Formula & Symmetry & System & Functional & Remark & Result & observed \\
\hline
orthorhombic Mg3H4O & Cmcm & - & HSE06 & - & theoretical min. direct gap 5.45 eV & - \\
Cs2Zn3Te4 & Ibam & - & r2SCAN & - & cell volume per atom 35.1 Å³ per atom & - \\
trigonal Sc3Hf6Ir6PdPt2Bi3Sb6 & P3m1 & - & Meep, on r2SCAN with the gap of HSE06 & - & ER of the wire-grid polarizer (WGP) at 365 nm 58.5 dB; wire-grid polarizer transmittance at 365 nm 57 % & - \\
wurtzite gallium nitride & - & temperature: 300, grain: 20 & Boltzmann equation in PET-MAD, on a structure that the potential relaxed and DFT didn't & - & wave-like tunneling fraction of κ_L at 300 K from the Boltzmann transport equation with a machine learning potential 0.07 %; relative contribution of four-phonon processes to the scattering of heat-carrying modes at 300 K, from the Boltzmann transport equation with a machine-learned potential 6.3 %; mean free path above which phonons carry half of the heat at 300 K (Boltzmann transport, machine-learned potential) 319.7 nm; κ_L along a at 300 K (MLIP, BTE) 214.16 W/(m K); bb component of the lattice thermal conductivity tensor at 300 K (BTE with MLIP force constants) 214.16 W/(m K); lattice thermal conductivity along [001] at 300 K obtained by solving the BTE with MLIP force constants 214.31 W/(m K) & thermal conductivity = 2 W/(cm K) (single crystal, 1e+18 carriers per cm³, in the basal plane, 298 K, n-type, laser flash), thermal conductivity = 200 W/(m K) (along c) \\
rhombohedral samarium tantalum oxide Sm6TaO12 & R-3 & - & HSE06 & 4f levels left out & theoretical min. direct gap 1.78 eV & - \\
orthorhombic calcium beryllium phosphide CaBeP2 & Pnma & - & HSE06 & - & theoretical electronic band gap 0.00 eV & - \\
FeSi-type ruthenium monosilicide & - & - & r2SCAN & - & cell volume per atom 13.0 Å³ per atom & - \\
orthorhombic Mn2Pd5Sn intermetallic & Pbam & - & r2SCAN & - & compression modulus 150 GPa & - \\
TaMo & Imma & spin-orbit: if heavy & Ziman's formula (on r2SCAN's electron-phonon coupling, with PBEsol's spin-orbit correction) & - & (1/ρ)(dρ/dT) of the phonon-limited resistivity at 300 K in r2SCAN with any SOC correction 0.369 % per K & - \\
orthorhombic zinc cyanamide (ZnCN2) & Cmc2_1 & - & r2SCAN & - & magnetization M 0.00 μ_B/atom & - \\
PdF2-type nickel fluoride & - & temperature: 300 & r2SCAN & - & 4ph scattering rate Γ_4ph normalised by the total rate for heat-carrying modes at 300 K (BTE with r2SCAN force constants) 4.8 %; mean free path above which phonons carry half of the heat at 300 K (Boltzmann transport, r²SCAN) 23.2 nm & - \\
AgZn2BO4 & Pbca & - & a learned potential, on a structure that the potential relaxed and DFT didn't & - & volume of the MLFF-optimized structure without DFT optimization 13.23 Å³ per atom; ΔE_f with both energy and relaxation from an ML potential instead of DFT -1.707 eV atom⁻¹; MLIP energy above competing phases (MLIP-relaxed structure, no DFT relaxation) 94 meV/atom & - \\
monoclinic nickel cobalt sulfide Ni5CoS4 (100) surface & C2 & ISPIN = 1 & PBEsol & - & specific surface energy 0.88 J/m2 & - \\
monoclinic beryllium iron oxide Be15FeO16 & Cm & - & r2SCAN+U & - & cell volume per atom 7.2 Å³ per atom & - \\
monoclinic rubidium rhenium oxide Rb3ReO5 & P2_1/c & - & r2SCAN0 & - & cell volume per atom 20.6 Å³ per atom & - \\
α-strontium aluminate & - & - & r2SCAN & - & shear modulus 49 GPa; Young modulus 123 GPa & - \\
cubic Ca3SbO (110) surface & Pm-3m & - & r2SCAN & - & specific surface energy 0.37 J/m2 & - \\
tetragonal strontium copper tantalum oxide Sr2CuTaO6 & I4/m & - & r2SCAN+U & - & D_calc 6.86 g/cm³; electronic DOS g(E_F) 0.06 per eV per atom & - \\
tetragonal lithium germanide LiGe (116) surface & I4_1/amd & - & r2SCAN & - & specific surface energy 0.23 J/m2 & - \\
MgMoO4 & P-1 & - & r2SCAN+U & - & D_calc 3.54 g/cm³; decomposition energy (negative if stable) -51 meV/atom & - \\
cubic CaPd2In intermetallic & Fm-3m & - & r2SCAN & - & compression modulus 92 GPa & - \\
cubic gallium zirconium nitride GaZr7N8 & Fm-3m & - & r2SCAN & - & magnetization M 0.00 μ_B/atom & - \\
orthorhombic platinum gallium silicide PtGaSi & Cmce & - & Meep, on r2SCAN & - & ER of the wire-grid polarizer (WGP) at 365 nm 33.8 dB; wire-grid polarizer transmittance at 365 nm 64 % & - \\
tetragonal NbMo2Ga intermetallic & P4_2/mmc & - & r2SCAN & - & mean imaginary relative permittivity ε″ due to interband transitions in the 800–2500 nm range 59.5; mean absorption cross section per unit volume of a small sphere in water at wavelengths from 700 to 1350 nm 3.5 μm² per μm³; mean absorption cross section per unit volume of a small sphere in water at wavelengths from 400 to 700 nm 8.9 μm² per μm³ & - \\
hexagonal yttrium magnesium nitride Y3Mg3N5 (11-20) surface & P6_3/mmc & - & r2SCAN & - & specific surface energy 1.92 J/m2 & - \\
HfZr3N4 & Pm-3m & - & r2SCAN & - & ω_log (r2SCAN) 27.9 meV; intrinsic London penetration depth calculated with r²SCAN 30 nm; intrinsic coherence length ξ_0 from r²SCAN 58 nm; r2SCAN superconducting gap anisotropy on the Fermi surface 46 %; λ⟨ω²⟩ (r2SCAN) 1207 meV² & - \\
monoclinic zinc diarsenide & - & - & perturbation theory (r2SCAN) & - & ε_∞ (AMSET input) 11.5 & - \\
monoclinic zinc aluminum tantalum nitride Zn2AlTaN4 & Pc & - & HSE06 & - & magnetization M 0.00 μ_B/atom & - \\
orthorhombic titanium beryllium boride TiBeB & Imma & - & r2SCAN & - & formation enthalpy -0.65 eV atom⁻¹ & - \\
cubic zirconium platinum germanide ZrPtGe & F-43m & - & TASK & - & theoretical energy difference ΔE_g between the smallest direct and fundamental band gaps in TASK 1.00 eV & - \\
triclinic lanthanum selenite (La2(SeO3)3) & P-1 & - & HSE06 & - & theoretical electronic band gap 5.40 eV & - \\
monoclinic aluminum sulfide (Al2S3) & Cc & - & r2SCAN+rVV10 & - & formation enthalpy -1.24 eV atom⁻¹ & Al2S3 (P61): formation enthalpy = -172.9 kcal/mol (298 K, combustion microbomb calorimetry) \\